Compound	Space group	Functional	Volume per atom [Å3/atom]
MgZnTe2	P3m1	DFT-PBEsol	30.6